Computed values

Calculations on a Cl atom (in Cl2HHfO; bonded to Hf; one of 2 alike) of the adsorbed product of the step O-HfCl3* + H2O → O-HfCl2(OH)* + HCl (earlier: HfCl4 binds at O-H and loses Cl as HCl) on OH-terminated m-HfO₂(001) (7.6 bridging OH nm⁻²) (coverage 0.95 per nm²) with HSE06 ΔSCF on r2SCAN+rVV10 geometries (remark: its lab check passed, but had no case like this; the product may have lower forms) yield a BE(Cl 2p3/2) relative to E_vac of the surface prior to adsorption (single-line experimental calibration) of 203.42 eV. With r2SCAN ΔSCF on r2SCAN+rVV10 geometries, we obtain for a Cl atom (in Cl2S, which has no bond to the surface; bonded to S; one of 2 alike) of reacted SOCl2 (split into Cl2S (with no bond to the surface) and O (on Si)) on dimerized Si(100) (2×1) fully covered by OH/H pairs, one per dimer, with the OH groups in line along one side of the row (coverage 0.85 per nm²) (remark: its lab check passed, but had no case like this; the surface is metastable, as it has a lower form; other products may be lower; less sure, as electrons probably drifted into a level that the hole pulls down) a BE(Cl 2p3/2) relative to E_vac of the surface prior to adsorption (single-line experimental calibration) of 204.75 eV. With PBEsol ΔSCF on r2SCAN+rVV10 geometries, we obtain for a Cl atom (bonded to Ta) of intact adsorbed TaCl5 on OH-terminated m-ZrO₂(1̄11) (4.5 bridging OH nm⁻²) (coverage 0.75 per nm²) (remark: its lab check passed, but had no case like this; a bond of the surface opens) a BE(Cl 2p3/2) relative to E_vac of the surface prior to adsorption (single-line experimental calibration) of 202.94 eV. Calculations on a Cl atom (bonded to Ga of the surface) of reacted Si2Cl6 (split into Cl4Si2 (on Ga and N) and 2 × Cl (on Ga)) on GaN(101̄0) (clean surface) (coverage 1.01 per nm²) with HSE06 ΔSCF on r2SCAN+rVV10 geometries (remark: its lab check passed, but had no case like this; other products may be lower) yield a BE(Cl 2p3/2) relative to E_vac of the surface prior to adsorption (single-line experimental calibration) of 202.69 eV. With PBEsol ΔSCF on r2SCAN+rVV10 geometries, we obtain for a Cl atom (bonded to H, and to Si of the surface) of intact adsorbed HCl on clean β-Si₃N₄(101̄0) slab (coverage 0.76 per nm²) (remark: its lab check passed, but had no case like this; at best metastable, as a reacted form is lower; less sure, as electrons probably drifted into a level that the hole pulls down) a BE(Cl 2p3/2) relative to E_vac of the surface prior to adsorption (single-line experimental calibration) of 207.98 eV. Calculations on a Cl atom (in Cl2Ti; bonded to Ti; accepting an H bond from N; one of 2 alike) of the adsorbed product of the step N-TiCl3* + H → N-TiCl2* + HCl (earlier: TiCl4 binds at N-H and loses Cl as HCl) on (111)-oriented TiN with one NH on every N site of the next growth layer (coverage 1.08 per nm²) with PBEsol ΔSCF on r2SCAN+rVV10 geometries (remark: its lab check passed, but had no case like this; an idealized termination; the product may have lower forms) yield a BE(Cl 2p3/2) relative to the Fermi edge with single-line experimental calibration of 198.36 eV. Calculations on a Cl atom (bonded to Sn; Cl-Sn 2.33 Å; one of 3 alike) of intact adsorbed SnCl4 on α-cristobalite SiO₂(101) surface with 2.4 OSi(CH3)3 and 2.4 OH groups per nm² (coverage 0.61 per nm²) with HSE06 ΔSCF on r2SCAN+rVV10 geometries (remark: its lab check passed, but had no case like this; one of several forms of this termination) yield a BE(Cl 2p3/2) relative to E_vac of the surface prior to adsorption (single-line experimental calibration) of 204.45 eV. With HSE06 ΔSCF on r2SCAN+rVV10 geometries, we obtain for a Cl atom (bonded to In, and to Al of the surface; one of 3 alike) of intact adsorbed InCl3 on bare (0001) surface of α-Al₂O₃ (coverage 0.73 per nm²) (remark: its lab check passed, but had no case like this) a BE(Cl 2p3/2) relative to E_vac of the surface prior to adsorption (single-line experimental calibration) of 205.25 eV. Calculations on a Cl atom (in AlCl2; bonded to Al) of the adsorbed product of the step AlCl3 → AlCl2* + Cl* on adsorbate-free W(110) (coverage 0.88 per nm²) with RPBE ΔSCF on r2SCAN+rVV10 geometries (remark: its lab check passed, but had no case like this; the product may have lower forms) yield a BE(Cl 2p3/2) relative to the Fermi edge with single-line experimental calibration of 198.47 eV.